First-principles data

Within r²SCAN, an O atom (bonded to 2 In and 1 Zn; 3.77 Å from the defect) at an O vacancy (charge +2; the missing O was bonded to 1 In, 1 Ga and 1 Zn; nearest metals Ga at 2.1 Å, In at 2.5 Å, Zn at 2.5 Å, In at 3.3 Å and Ga at 3.4 Å) in amorphous InGaZnO4 of low density (4.75 g/cm³) (remark: not checked against measurements; a learned potential made the glass; without the cell's charged background, about 0.2 eV higher per unit of positive charge; with the core hole its sign may differ) is found to have an initial-state O 1s binding-energy shift (relative to its element's mean in the defect-free film) of 0.14 eV and an initial-state O 1s binding-energy shift (relative to the same atom without the defect) of 0.52 eV.